Computed values

1. Cu (Fm-3m), cleavage through a sheet of Fe on Cu sites in the (111) plane, 4.52 Fe per nm² or 1 per 4 primitive cells of the plane, neutral cell, cut between atomic planes 2.06 Å apart: r2SCAN meta-GGA unrelaxed separation energy at an opening displacement of 0.25 Å 0.265 J/m^2, unrelaxed separation energy at an opening displacement of 0.45 Å 0.684 J/m^2, unrelaxed separation energy at an opening displacement of 0.51 Å 0.819 J/m^2, unrelaxed separation energy at an opening displacement of 0.65 Å 1.129 J/m^2, unrelaxed separation energy at an opening displacement of 0.9 Å 1.632 J/m^2, unrelaxed separation energy at an opening displacement of 1.4 Å 2.360 J/m^2
2. Al (aluminium) (Fm-3m, #225), mode I cleavage on (110), cleaved between atomic layers spaced 1.41 Å apart: r2SCAN meta-GGA unrelaxed separation energy at an opening displacement of 0.15 Å 0.060 J/m^2, unrelaxed separation energy at an opening displacement of 0.3 Å 0.205 J/m^2, unrelaxed separation energy at an opening displacement of 0.45 Å 0.396 J/m^2, unrelaxed separation energy at an opening displacement of 0.6 Å 0.606 J/m^2, unrelaxed separation energy at an opening displacement of 0.8 Å 0.879 J/m^2, unrelaxed separation energy at an opening displacement of 1.05 Å 1.179 J/m^2
3. TiAl (P4/mmm), cleavage on the (111) plane, L10 structure, cut between atomic planes 2.31 Å apart, with Ti and Al outermost on both sides: r2SCAN meta-GGA (remark: r2SCAN probably overstates the clean faces' magnetism) unrelaxed separation energy at an opening displacement of 1.05 Å 1.995 J/m^2, unrelaxed separation energy at an opening displacement of 1.4 Å 2.541 J/m^2, unrelaxed separation energy at an opening displacement of 1.9 Å 3.013 J/m^2, unrelaxed separation energy at an opening displacement of 2.6 Å 3.325 J/m^2, unrelaxed separation energy at an opening displacement of 3.6 Å 3.472 J/m^2, ideal work of separation (rigid, fully separated) 3.518 J/m^2
4. Co (cobalt metal) (P6₃/mmc, #194), cleavage fracture along a (0001) sheet of H_i defects, H coverage 4.78 atoms nm⁻² or 1 per 4 primitive 1×1 cells, no net cell charge, cleavage through a 1.98 Å interlayer gap: GGA-PBEsol unrelaxed separation energy at an opening displacement of 0.25 Å 0.407 J/m^2, unrelaxed separation energy at an opening displacement of 0.45 Å 1.046 J/m^2, unrelaxed separation energy at an opening displacement of 0.52 Å 1.288 J/m^2, unrelaxed separation energy at an opening displacement of 0.65 Å 1.735 J/m^2, unrelaxed separation energy at an opening displacement of 0.9 Å 2.521 J/m^2, unrelaxed separation energy at an opening displacement of 1.4 Å 3.627 J/m^2
5. TiN (titanium mononitride) (Fm-3m, #225), mode I cleavage on (100), both surfaces Ti–N terminated, initial interplanar distance 2.12 Å at the cleavage plane: r2SCAN meta-GGA unrelaxed separation energy at an opening displacement of 1.05 Å 2.548 J/m^2, unrelaxed separation energy at an opening displacement of 1.4 Å 2.948 J/m^2, unrelaxed separation energy at an opening displacement of 1.9 Å 3.217 J/m^2, unrelaxed separation energy at an opening displacement of 2.6 Å 3.392 J/m^2, unrelaxed separation energy at an opening displacement of 3.6 Å 3.512 J/m^2, ideal work of separation (rigid, fully separated) 3.600 J/m^2
6. SiO₂ (silicon dioxide) (P3₁21, #152), mode I cleavage on (10-11), low-quartz structure, puckered cut whose two faces mesh to a depth of 0.76 Å, O atoms topmost on each: r2SCAN meta-GGA (remark: the electronic state may change as the cut opens; this cut was chosen for its relaxed work, and a flat one may break fewer bonds; the indices depend on the axes' setting, which may be turned 180° about c from the usual one) unrelaxed separation energy at an opening displacement of 0.15 Å 0.223 J/m^2, unrelaxed separation energy at an opening displacement of 0.3 Å 0.744 J/m^2, unrelaxed separation energy at an opening displacement of 0.45 Å 1.400 J/m^2, unrelaxed separation energy at an opening displacement of 0.53 Å 1.769 J/m^2, unrelaxed separation energy at an opening displacement of 0.6 Å 2.091 J/m^2, unrelaxed separation energy at an opening displacement of 0.8 Å 2.976 J/m^2
7. Ru (ruthenium metal) (P6₃/mmc, #194), (0001) cleavage through a layer of substitutional P on Ru sites, P coverage 3.95 atoms nm⁻² or 1 per 4 primitive 1×1 cells, no net cell charge, cleavage through a 2.13 Å interlayer gap: r2SCAN meta-GGA unrelaxed separation energy at an opening displacement of 0.25 Å 0.402 J/m^2, unrelaxed separation energy at an opening displacement of 0.45 Å 1.016 J/m^2, unrelaxed separation energy at an opening displacement of 0.5 Å 1.180 J/m^2, unrelaxed separation energy at an opening displacement of 0.65 Å 1.666 J/m^2, unrelaxed separation energy at an opening displacement of 0.9 Å 2.408 J/m^2, unrelaxed separation energy at an opening displacement of 1.4 Å 3.499 J/m^2
8. CeO2 (Fm-3m), cleavage on the (111) plane, fluorite-type structure, cut between atomic planes 1.57 Å apart, with O outermost on both sides: r2SCAN meta-GGA unrelaxed separation energy at an opening displacement of 0.15 Å 0.086 J/m^2, unrelaxed separation energy at an opening displacement of 0.3 Å 0.271 J/m^2, unrelaxed separation energy at an opening displacement of 0.41 Å 0.430 J/m^2, unrelaxed separation energy at an opening displacement of 0.45 Å 0.489 J/m^2, unrelaxed separation energy at an opening displacement of 0.6 Å 0.702 J/m^2, unrelaxed separation energy at an opening displacement of 0.8 Å 0.953 J/m^2
9. AlN (aluminium nitride) (P6₃mc, #186), mode I cleavage on (01-12), wurtzite structure, a corrugated cut whose sides interlock by 0.61 Å, with N outermost on both sides: r2SCAN meta-GGA (remark: this cut was chosen for its relaxed work, and a flat one may break fewer bonds) unrelaxed separation energy at an opening displacement of 1.05 Å 5.151 J/m^2, unrelaxed separation energy at an opening displacement of 1.4 Å 6.760 J/m^2, unrelaxed separation energy at an opening displacement of 1.9 Å 7.918 J/m^2, unrelaxed separation energy at an opening displacement of 2.6 Å 8.507 J/m^2, unrelaxed separation energy at an opening displacement of 3.6 Å 8.874 J/m^2
10. ZrC (zirconium monocarbide) (Fm-3m, #225), mode I cleavage on (211), a cut that shares one atomic plane's atoms between the two sides, with C outermost on one side and Zr on the other: r2SCAN meta-GGA (remark: r2SCAN probably overstates the clean faces' magnetism; this cut was chosen for its relaxed work, and a flat one may break fewer bonds) unrelaxed separation energy at an opening displacement of 0.15 Å 0.192 J/m^2, unrelaxed separation energy at an opening displacement of 0.3 Å 0.676 J/m^2, unrelaxed separation energy at an opening displacement of 0.45 Å 1.342 J/m^2, unrelaxed separation energy at an opening displacement of 0.6 Å 2.102 J/m^2, unrelaxed separation energy at an opening displacement of 0.71 Å 2.684 J/m^2, unrelaxed separation energy at an opening displacement of 0.8 Å 3.161 J/m^2
11. Pt (Fm-3m), cleavage on the (100) plane, cut between atomic planes 1.97 Å apart: r2SCAN meta-GGA (remark: a lower, probably false magnetic state was set aside) unrelaxed separation energy at an opening displacement of 1.05 Å 2.531 J/m^2, unrelaxed separation energy at an opening displacement of 1.4 Å 3.174 J/m^2, unrelaxed separation energy at an opening displacement of 1.9 Å 3.716 J/m^2, unrelaxed separation energy at an opening displacement of 2.6 Å 4.047 J/m^2, unrelaxed separation energy at an opening displacement of 3.6 Å 4.179 J/m^2, ideal work of separation (rigid, fully separated) 4.209 J/m^2
12. Rh (Fm-3m), cleavage through a sheet of Si on Rh sites in the (111) plane, 4.0 Si per nm² or 1 per 4 primitive cells of the plane, neutral cell, cut between atomic planes 2.19 Å apart: r2SCAN meta-GGA unrelaxed separation energy at an opening displacement of 0.25 Å 0.430 J/m^2, unrelaxed separation energy at an opening displacement of 0.45 Å 1.063 J/m^2, unrelaxed separation energy at an opening displacement of 0.65 Å 1.713 J/m^2, unrelaxed separation energy at an opening displacement of 0.9 Å 2.416 J/m^2, unrelaxed separation energy at an opening displacement of 1.4 Å 3.380 J/m^2, unrelaxed separation energy at an opening displacement of 2.2 Å 4.059 J/m^2
13. NbAl₃ (niobium trialuminide) (I4/mmm, #139), mode I cleavage on (100), D022 structure, cut between atomic planes 1.92 Å apart, with Nb and Al outermost on both sides: r2SCAN meta-GGA unrelaxed separation energy at an opening displacement of 0.15 Å 0.114 J/m^2, unrelaxed separation energy at an opening displacement of 0.3 Å 0.404 J/m^2, unrelaxed separation energy at an opening displacement of 0.45 Å 0.806 J/m^2, unrelaxed separation energy at an opening displacement of 0.6 Å 1.267 J/m^2, unrelaxed separation energy at an opening displacement of 0.64 Å 1.394 J/m^2, unrelaxed separation energy at an opening displacement of 0.8 Å 1.894 J/m^2
14. Si (elemental silicon) (Fd-3m, #227), cleavage fracture along a (111) sheet of H_i defects, H coverage 3.9 atoms nm⁻² or 1 per 2 primitive 1×1 cells, no net cell charge, cleavage through a 2.36 Å interlayer gap: r2SCAN meta-GGA unrelaxed separation energy at an opening displacement of 0.25 Å 0.170 J/m^2, unrelaxed separation energy at an opening displacement of 0.45 Å 0.405 J/m^2, unrelaxed separation energy at an opening displacement of 0.65 Å 0.658 J/m^2, unrelaxed separation energy at an opening displacement of 0.9 Å 0.946 J/m^2, unrelaxed separation energy at an opening displacement of 1.4 Å 1.390 J/m^2, unrelaxed separation energy at an opening displacement of 2.2 Å 1.701 J/m^2